DFT results

[r2SCAN+rVV10 shifted to the HSE06 gap] In2CuAgTe4 [I-4, #82]: real part of the refractive index at 589 nm with the electric field perpendicular to c = 3.87, refractive index at 589 nm for light polarized along c = 3.77
[r2SCAN+rVV10 shifted to the HSE06 gap] defect chalcopyrite Ga2ZnTe4: refractive index n (λ → ∞) = 2.98, clamped-ion dielectric permittivity ε(∞) = 8.85, optical constant n at 589 nm = 3.50, long-wavelength Δn = 0.001, optical birefringence at 589 nm = 0.048, direct absorption onset at α = 1 μm⁻¹ = 2.08 eV
[r2SCAN+rVV10] CsPbPuI6 [P312]: net magnetic moment μ = 0.6 μB per atom
[DFT (r2SCAN)] 33R-SiC [R3m]: pressure derivative of the band gap = 0.3 meV/GPa, computed hydrostatic deformation potential of the gap (dE_g/dlnV) = -0.07 eV, computed volume deformation potential of the minimum direct band gap = -0.39 eV, incompressibility K = 228 GPa [experimental value: SiC (3C, F-43m): pressure slope of the gap = -3.4 meV/GPa (from re-analysis of measured pressure data); SiC (β (3C), F-43m): bulk modulus = 225 GPa (298 K, from elastic constants)]